Computed values

| formula | space group | case | theory | remark | substitution energy [eV] |
|---|---|---|---|---|---|
| Ba2CaAl2P4 | P-1, no. 2 | Ca-site Sc, 1 of 4 replaced | BLYP | doubtful: it includes the strain energy of another functional's geometry | 0.53 |
| D022 TaPd3 | - | Ta-site Rh, 1 of 9 replaced | HSE | - | 2.18 |
| ScAg2In | Fm-3m | Au substituting for Ag, 1 in 16 | GGA-PBEsol | - | -0.67 |
| Al6Ge5 | R-3c, no. 167 | Ge-site Pd (4-fold site), 1 of 20 replaced | LDA | doubtful: it includes the strain energy of another functional's geometry | 0.08 |
| orthorhombic barium titanate | - | Ti-site Ag, 1 of 8 replaced | HSE | doubtful: it includes the strain energy of another functional's geometry | 12.63 |
| yttrium tetraboride (YB4) | P4/mbm, no. 127 | B-site Te (site 2 of 3), 1 of 32 replaced | PET-OMAD-S (machine-learned potential) | - | 4.81 |
| KFeSe2 | C2/c, no. 15 | Fe-site Mn, 1 of 8 replaced | GGA-PBEsol | - | -0.24 |
| K2TlInO4 | P2/m, no. 10 | Tl-site Ga, 1 of 6 replaced | GGA-PBEsol | - | -2.37 |
| Zr4ZnInC2 | P-6m2 | Au substituting for Zn, 1 in 4 | GGA-PBEsol | - | -0.75 |
| Mg4Ag5Bi | P4/mmm | Sb substituting for Bi, 1 in 4 | HSE | - | 0.12 |
| lithium niobite (LiNbO2) | - | Li-site Pt, 1 of 8 replaced | optB88-vdW | doubtful: it includes the strain energy of another functional's geometry | 6.17 |
| triclinic iridium ditelluride | P-1, no. 2 | Te-site As (site 3 of 5), 1 of 30 replaced | LDA | doubtful: it includes the strain energy of another functional's geometry | 0.20 |
| Cu3In | C2/m | Ga substituting for In, 1 in 8 | HSE | - | -0.26 |
| Cd4S3Se | P-4m2 | Bi substituting for Cd (next to 2 S and 2 Se), 1 in 16 | r2SCAN-L | doubtful: it includes the strain energy of another functional's geometry | 2.30 |
| FrRbMnF5 | Pmmm, no. 47 | Mn-site Ge, 1 of 4 replaced | HSE | doubtful | 0.98 |
| Zr2CuS4 | I41/amd, no. 141 | Cu-site Cd, 1 of 4 replaced | PET-OMAD-S (machine-learned potential) | - | 0.53 |